DFT results

At the DFT-HSE06 level, a Mg atom occupying a Si lattice site adjacent to an O atom occupying a C lattice site in 4H-silicon carbide (4H polytype, charge +1, spin 1/2, on the hexagonal site of C and the quasi-cubic site of Si, about C1 symmetry, nucleus: Si with 4 C at 1.86 to 1.90 Å, 1.86 Å from the atom with the most spin) (remark: the isotropic part lacks core polarization) shows a ²⁹Si a_iso of 26.6 MHz and a silicon-29 dipolar hyperfine coupling constant (A∥ − A_iso)/2 of -0.89 MHz.